Simulation summary

At the RPBE level, P_Al at the Σ5 (310)[001] STGB of CsCl-type RuAl (solute concentration at the boundary of 1 atom/0.84 nm²) (remark: not checked against measurements) shows a solute binding energy at the most stable site relative to a substitutional site in bulk RuAl, negative if bound of -0.59 eV.